First-principles data

| Formula | Symmetry | Case | Method | Remark | Result |
|---|---|---|---|---|---|
| tetragonal NiCo8B2Si4 | I-42m, tetragonal | Ni_Co⁰, 30-atom supercell | r²SCAN | - | average outward movement of the atoms coordinating the defect site 0.013 Å; maximum atomic displacement in the host lattice 0.035 Å |
| MgZr3Ni8 | Cm | neutral Mg-on-Zr antisite (next to 1 Mg, 12 Ni and 3 Zr), 36-atom cell | r²SCAN | - | average outward movement of the atoms coordinating the defect site -0.014 Å; maximum atomic displacement in the host lattice 0.126 Å |
| monoclinic HfPbK2Se4 | P2/m, monoclinic | V_Hf⁰, 32-atom supercell | r²SCAN | - | average outward movement of the atoms coordinating the defect site 0.351 Å; maximum atomic displacement in the host lattice 0.394 Å |
| hexagonal V2CSi | P63/mmc, hexagonal | v_Si⁰, 32-atom supercell | r²SCAN | - | average outward movement of the atoms coordinating the defect site 0.017 Å; maximum atomic displacement in the host lattice 0.078 Å |
| monoclinic Al2In3NP4 | Cm, monoclinic | V_In⁰ (next to 4 P), 30-atom supercell | r²SCAN | - | average outward movement of the atoms coordinating the defect site -0.423 Å; maximum atomic displacement in the host lattice 1.170 Å |
| monoclinic Mo3W8Ta | C2/m, monoclinic | Ta_Mo⁰ (next to 2 Mo and 6 W), 36-atom supercell | r²SCAN | - | average outward movement of the atoms coordinating the defect site 0.020 Å; maximum atomic displacement in the host lattice 0.021 Å |
| monoclinic GeSi11C2 | Cm, monoclinic | V_C⁰ (site 1 of 2), 28-atom supercell | r²SCAN | doubtful: a label or description may not fit the structure that was computed | average outward movement of the atoms coordinating the defect site -0.250 Å |
| triclinic ScY3La2Te6 | P-1, triclinic | Sc_Y⁰ (site 1 of 2), 36-atom supercell | r²SCAN | - | average outward movement of the atoms coordinating the defect site -0.074 Å; maximum atomic displacement in the host lattice 0.105 Å |
| tetragonal Ga4InAs5 | I-4m2, tetragonal | V_As⁰ (site 2 of 3), 30-atom supercell | r²SCAN | - | average outward movement of the atoms coordinating the defect site -0.167 Å; maximum atomic displacement in the host lattice 0.951 Å |
| hexagonal SnBa3N | P63/mmc, hexagonal | V_N⁰, 30-atom supercell | r²SCAN | - | average outward movement of the atoms coordinating the defect site 0.321 Å; maximum atomic displacement in the host lattice 0.336 Å |
| tetragonal In5P4As | I-4, tetragonal | As_P⁰, 30-atom supercell | r²SCAN | - | average outward movement of the atoms coordinating the defect site 0.061 Å; maximum atomic displacement in the host lattice 0.062 Å |
| orthorhombic IrCuGeS4 | Imma, orthorhombic | V_Cu⁰, 28-atom supercell | r²SCAN | - | average outward movement of the atoms coordinating the defect site 0.001 Å; maximum atomic displacement in the host lattice 0.079 Å |